{"formula": "C6H8Cl4Hg2N2", "sg": "P-1", "xc": "r²SCAN+D3(BJ)", "formation energy [eV per atom]": -0.32}
{"formula": "monoclinic C6H8N8S8", "sg": "C2/m", "case": "3 GPa", "xc": "r²SCAN+D3(BJ)", "volume [Å³ per atom]": 11.8}
{"formula": "monoclinic Pd8Sn2Bi", "sg": "C2/m", "case": "-1.6% uniaxial deformation along [100]", "xc": "HSE06", "calculated band gap [eV]": 0.00}
{"formula": "monoclinic BeZnSe2", "sg": "Cm", "xc": "r2SCAN", "volume [Å³ per atom]": 20.0}
{"formula": "monoclinic C2H4N2Se2", "sg": "P21/c", "case": "1 GPa", "xc": "rVV10", "remark": "doubtful", "hole mass (harmonic mean over directions) [m_e]": 1.708}
{"formula": "orthorhombic LaY2ScP4", "sg": "Imma", "case": "Imma ordering, 46% unlike pairs", "xc": "r2SCAN", "energy relative to the P2/m order [meV/atom]": 0.026}
{"formula": "Hg4SSeTe2", "sg": "C2", "xc": "Stillinger-Weber (force field)", "energy relative to the I-42m order [meV/atom]": -5.285}
{"formula": "trigonal InBPSb", "sg": "P3m1", "xc": "PBEsol", "calculated band gap [eV]": 0.17}